crystal & space group & case & method & remark & E$_{form}$ [eV] \\
\hline
B$_{4}$ScY & P6/mmm, #191 & Y$_\text{Sc}^{0}$, 24-atom cell, from the pure elements & r²SCAN+rVV10 & - & 1.1 \\
Cd$_{5}$HgSe$_{5}$Te & Cm, #8 & V$_\text{Se}^{0}$ (site 3 of 5), 36-atom cell, from the pure elements & PET-OMAD-S (machine-learned potential) & - & 2.0 \\
Ni$_{4}$Si$_{4}$Ti$_{3}$ & C2/m, #12 & V$_\text{Si}^{0}$ (9-fold site), 33-atom cell, from the pure elements & r²SCAN+rVV10 & doubtful: it includes the strain energy of another functional's geometry & 3.7 \\
Al$_{2}$GaIn$_{3}$N$_{6}$ & R3, #146 & V$_\text{In}^{0}$, 24-atom cell, from the pure elements & LDA & doubtful: it includes the strain energy of another functional's geometry & 6.5 \\
AgCa$_{2}$Pd$_{3}$Sb$_{4}$ & P-4m2, #115 & V$_\text{Sb}^{0}$ (site 1 of 3), 30-atom cell, from the pure elements & SevenNet-l3i5 (machine-learned potential) & - & 0.8 \\
PtSbSr & P-6m2, #187 & H$_\text{i}^{0}$, 24-atom cell, from the pure elements & r2SCAN & - & 0.1 \\
ordered Ga$_{0.6}$Al$_{0.4}$P$_{0.2}$As$_{0.8}$ & P1, #1 & V$_\text{As}^{0}$ (site 1 of 4), 30-atom cell, from the pure elements & PBEsol & doubtful & 3.6 \\
C$_{3}$Hf$_{2}$Zr & C2/m, #12 & V$_\text{C}^{0}$ (next to 3 Hf and 3 Zr), 24-atom cell, from the pure elements & r²SCAN-L & doubtful: it includes the strain energy of another functional's geometry & 1.8 \\